DFT results

optB88-vdW//r2SCAN+rVV10 predicts that the reaction Mo(PhEt)2 → Mo(PhEt)* + PhEt* (Mo(PhEt)2 = bis(ethylbenzene)molybdenum) at a full inhibitor layer of bis(dimethylamino)dimethylsilane (bound by SiMe2(NMe2)2 → SiC6H17N2* + ½ H2; 2.0 per nm²) on clean Mo(110) (in-plane cell area 1.54 nm²) (remark: not checked against measurements; a structure isn't fully relaxed; the inhibitors move aside, over an unknown barrier) has an E(adsorbed products) − E(separated reactants) of -1.10 eV.

r2SCAN+rVV10 gives the reaction Cl* + SiMe3* → SiMe3Cl (ligand's removal by a reducing agent's fragment; following SiMe3Cl → SiMe3* + Cl*; the grafted Si is bonded to one Ir of the surface) on clean Ir(111) (in-plane supercell area 1.02 nm²) (remark: not checked against measurements) a reaction energy including product desorption of 1.45 eV, a ΔE_rxn (adsorbed products, before desorption) of 0.69 eV and a product desorption energy of 0.76 eV.